{"formula": "V at the Σ3 (112)[1-10] symmetric tilt grain boundary in fcc Cu", "case": "one solute atom per 0.63 nm²", "xc": "r²SCAN", "remark": "not checked against measurements", "free-surface segregation energy from a substitutional site in bulk Cu (negative if bound) (solute left where the cleavage finds it) [eV]": 0.07}